1. orthorhombic ordered Ga0.75Al0.25As0.25Sb0.75 [Pmm2], biaxially strained by -1.2% in the (100) plane: PBEsol ΔE vs. the undeformed cell 2.930 meV per atom, avg. in-plane stress (+ = tension) -1.460 GPa